Calculated properties

## wet-chemical scission of the gallium silicate model compound Ga(OH)2(H2O)–OSi(OH)3 at its Ga–O linkage by HF combined with H3O⁺ in aqueous medium, route starting with metal binding of the new group, in 1 M pre-associated etchant with 3 extra explicit solvent waters
ωB97M-V/SMD//B3LYP-D4 results
remark: this method missed its lab check; includes the metal's uptake of water; the metal may hold too few waters; forms with a further bridge, which can be much lower, were left out
electronic energy of the reactant complex relative to the separated reactants: -141.0 kJ/mol
electronic energy of the second transition state relative to the separated reactants (H transfer): -116.1 kJ/mol
electronic energy of the second intermediate relative to the separated reactants (with the bond whole and a new group other than water on the metal): -131.4 kJ/mol
electronic energy of the third transition state relative to the separated reactants (Ga-O breaks): -115.9 kJ/mol

## aqueous Ti(OH)2F-OTi(OH)3 + H3PO4 reaction (Ti–O cleavage, TiO2 cluster model), plus 3 explicit H2O, etchant conc. 1 M, route beginning with attachment of the incoming group to the metal
ωB97M-V/SMD//B3LYP-D4 results
remark: this method missed its lab check; includes the metal's uptake of water; the metal may hold too few waters; forms with a further bridge, which can be much lower, were left out
electronic energy of the reactant complex relative to the separated reactants: -120.1 kJ/mol
electronic energy of the first transition state relative to the separated reactants (Ti-O forms): -102.6 kJ/mol
electronic energy of the first intermediate relative to the separated reactants (with the bond whole and a new group other than water on the metal): -140.6 kJ/mol
electronic energy of the second transition state relative to the separated reactants (2 H transfers): -99.0 kJ/mol
electronic energy of the second intermediate relative to the separated reactants (with the bond whole and a new group other than water on the metal): -130.7 kJ/mol
electronic energy of the product complex relative to the separated reactants: -106.0 kJ/mol

## the aqueous cleavage of the Ge-Ge bond of Ge(OH)F2-GeH3 (a cluster model of germanium) by water, 3 further explicit waters, in pure water, associative path
ωB97M-V/SMD//B3LYP-D4 results
remark: this method missed its lab check
electronic energy of the reactant complex relative to the separated reactants: -32.1 kJ/mol
electronic energy of the first transition state relative to the separated reactants (Ge-O forms and H transfer): 0.4 kJ/mol
electronic energy of the first intermediate relative to the separated reactants (adduct): -28.2 kJ/mol
electronic energy of the second transition state relative to the separated reactants (Ge-Ge breaks): 132.2 kJ/mol
electronic energy of the second intermediate relative to the separated reactants (with the bond broken and a new group on the center): 135.2 kJ/mol
electronic energy of the third transition state relative to the separated reactants (H transfer): 138.0 kJ/mol

## aqueous cleavage of the Si-Si bond of SiH-Si at a corner of a ten-atom cage cut from silicon and capped with H, as on a (111) face (a cluster model of silicon) by F⁻ with NH4⁺, microsolvated by 3 additional H2O, c(preassociated etchant) = 1 mol/L, direct path without an adduct
ωB97M-V/SMD//B3LYP-D4 results
remark: this method missed its lab check
electronic energy of the reactant complex relative to the separated reactants: -28.7 kJ/mol
electronic energy of the intermediate relative to the separated reactants (with the bond broken and a new group on the center): 33.3 kJ/mol
electronic energy of the second transition state relative to the separated reactants (Si-O forms and H transfer): 59.4 kJ/mol
electronic energy of the product complex relative to the separated reactants: -56.4 kJ/mol